With rev-vdW-DF2, we obtain for solid C10H16N2S4Te (SMILES S=C(S[Te]SC(=S)N1CCCC1)N1CCCC1) (molecular crystal, space group P21/c, Z = 4 in the primitive cell) an average Te–S bond length of 2.582 Å, a closest approach of tellurium and sulfur atoms in different molecules of 3.47 Å, a shortest intermolecular S···S distance of 3.41 Å and a closest approach of sulfur and hydrogen atoms in different molecules of 2.76 Å.